DFT results

[r2SCAN+U] V2O3F3 (P1): average volume per atom = 12.4 Å³ per atom